When Pd14Te (P-1) is calculated with DFT-r2SCAN, the total spin mag. moment incl. SO coupling is 2.97 μB per formula unit.
We ran DFT-r2SCAN on Au14ZnSn (P4/mmm) and found that its V/N is 18 Å³/atom.
When LaYCo2Si2 (P4mm) is calculated with DFT-r2SCAN, the number of 3d electrons per cobalt atom in filled states is 7.9, the mean energy of the filled cobalt 3d states measured from the Fermi level is -2.13 eV, the number of 3p electrons per silicon atom in filled states is 3.0 and the mean energy of the filled silicon 3p states measured from the Fermi level is -3.13 eV.
When YAu4GaAl2 (R-3m) is calculated with DFT-r2SCAN, the perceptual lightness L* is 83, the CIE 1976 a* coordinate is 0.00, the b* (CIELAB color) is 0.00 and the CIELAB chroma is 1.
When Zr4AuC2Sb (P-6m2) is calculated with DFT-r2SCAN, the stiffness coefficient c11 is 208 GPa, the stiffness coefficient c12 is 120 GPa, the stiffness coefficient c13 is 106 GPa and the stiffness coefficient c33 is 245 GPa.
We ran DFT-r2SCAN on Sc4C2Sb (Cmcm) and found that its calculated band gap in the presence of spin-orbit coupling is 0.00 eV.
We ran DFT-r2SCAN on the 237Np Mössbauer spectrum of CsNaNpI6 (P-31c) and found that its Np isomer shift δ (vs. NpAl2) is 2 mm/s.
We ran DFT-HSE06 on Cs2TlNiOF5 (I4mm) and found that its calculated band gap is 2.9 eV.
When K3Hg4 (Immm) is calculated with DFT-r2SCAN, the Drude plasma frequency is 3.64 eV, the root mean square (RMS) electron velocity on the Fermi surface is 5.96 ×10⁵ m/s, the ρλ is 24.5 ×10⁻¹⁶ Ω m², the min. plasma freq. is 2.74 eV, the ħω_p (max) is 4.45 eV and the ρλ along the most favorable axis is 16.5 ×10⁻¹⁶ Ω m².
When Mg2Co12As7 (P-6) is calculated with DFT-r2SCAN, the ρλ figure of merit along the worst transport axis is 103 ×10⁻¹⁶ Ω m² and the spin polarization of the current is 60 %.
When NbCo2Pd (P4/mmm) is calculated with DFT-r2SCAN, the magnetic polarization J is 0.20 T and the spin polarization P at the Fermi energy is -67 %.
We ran DFT-r2SCAN on Mg3PdZn (C2/m) and found that its unscreened Drude plasma energy is 6.79 eV, its lowest principal unscreened plasma frequency is 6.49 eV, its lowest-energy plasmon is 11.76 eV, its localized surface plasmon resonance quality factor −ε_1/ε_2 at 633 nm is 0.98, its solar absorptance of an opaque sample is 23 % and its luminous transmittance of a 10 nm thick film is 21 %.